First-principles data

At the HSE06 on r²SCAN geometries level, an O atom (bonded to 1 In, 1 Ga and 1 Zn; 2.95 Å from the defect) at interstitial H (charge -1; as H on metal; nearest metals In at 1.7 Å, Zn at 3.0 Å, Ga at 3.2 Å, Zn at 3.4 Å and Zn at 3.5 Å) in amorphous InGaZnO4 quenched at 270 K/ps (remark: such values missed their lab check; a learned potential made the glass; usually not the lowest form at this charge) shows a quadrupole coupling C_Q of ¹⁷O of 3.51 MHz.